Computed values

We ran LAK on r²SCAN geometries on an O atom (bonded to 3 Ga; 3.15 Å from the defect) at an O vacancy (charge 0; the missing O was bonded to 2 In and 1 Ga; nearest metals In at 1.8 Å, Ga at 1.8 Å, In at 2.5 Å, Ga at 3.6 Å and Ga at 3.6 Å) in amorphous In-Ga-O with In:Ga = 1:2 (remark: such values missed their lab check; a learned potential made the glass) and found that its NQCC C_Q for ¹⁷O is 4.65 MHz.